CaY5Ag3 in #38 was studied in rMS-RPBEl (remark: doubtful: it includes the strain energy of another functional's geometry), where its energy of mixing ΔE_mix (reference states: Ca2Ag and Y2Ag, both in space group P-62m) equals 37.53 meV per atom.